compound & system & theory & remark & lg of the substrate-to-substrate uptake rate ratio, Ru(10-10) divided by SiO2, T = 150 °C & lg of the substrate-to-substrate uptake rate ratio, Ru(10-10) divided by SiO2, T = 250 °C & lg of the substrate-to-substrate uptake rate ratio, Ru(10-10) divided by SiO2, T = 350 °C \\
\hline
bare Ru(10-10) versus amorphous SiO2 with 4.1 OH per nm² & initial uptake of HfCl4 with no inhibitor, precursor at 10 Pa & transition-state theory on rev-vdW-DF2//r2SCAN+rVV10 (no better than guessing on published processes) & this method missed its lab check on sticking probabilities; first steps on ideal surfaces, not a film's selectivity; one patch of a glass that a learned potential made; the slab has a lower form; this approach missed its lab check on selectivity; uptake on Ru(10-10) may be too high & 0.1 & 0.4 & 1.0 \\